compound, system, functional, remark, substitution energy referenced to solid α-Sn and solid Si [eV], segregation energy ΔE_seg referenced to a like site 4.2 Å beneath the surface (negative values favour this site) [eV]
Sn in place of one Si atom in the top plane of the Si-terminated MnP-type RhSi(011) surface, b < a < c setting, rev-vdW-DF2, this method missed its lab check on pure metals, 0.18, -1.35